Computed values

DFT (PBEsol) run on trigonal Ca₂CdZn₃Te₆ in P3m1, no. 156 finished: E_form = -0.7 eV/atom
hybrid DFT (HSE06) run on WSi3O8 in Immm finished: E_form = -2.3 eV/atom
hybrid DFT (HSE06) run on Cs2GeP2 in Ibam finished: E_form = -0.4 eV/atom
AM05 run on cubic Cu₄Si in Im-3m, no. 229 finished: E_form = 0.4 eV/atom
hybrid DFT (HSE06) run on rhombohedral InGa₅B₂Sb₈ in R3m, no. 160 finished: E_form = 0.1 eV/atom
PET-OMat-S (machine-learned potential) run on tetragonal Ag₂HgGeS₄ in I-42m, no. 121 finished: E_form = -0.2 eV/atom
DFT (r2SCAN) run on La2SSe2 in Immm finished: E_form = -2.3 eV/atom
DFT (r2SCAN) run on hexagonal Nb₄ZnGeC₂ in P-6m2, no. 187 finished: E_form = -0.5 eV/atom
rSCAN run on monoclinic HfTaSi₂O₇ in C2, no. 5 (remark: doubtful: it includes the strain energy of another functional's geometry) finished: E_form = -2.9 eV/atom
SevenNet-0 (machine-learned potential) run on trigonal PbGeTeO₆ in P312, no. 149 finished: E_form = -1.4 eV/atom
hybrid DFT (HSE06) run on hexagonal AuCd₅ in P-62m, no. 189 finished: E_form = -0.1 eV/atom
DFT (PBEsol) run on CrAu3 in Pm-3m finished: E_form = 0.1 eV/atom